Simulation summary

compound; case; method; remark; ¹⁷O NMR quadrupolar coupling parameter C_Q [MHz]; electric field gradient asymmetry parameter
amorphous InGaZnO4; O atom (bonded to 2 In and 1 Ga at 1.93 to 2.19 Å), defect-free quenched configuration #4; r²SCAN; "such values missed their lab check; a learned potential made the glass"; 4.18; 0.33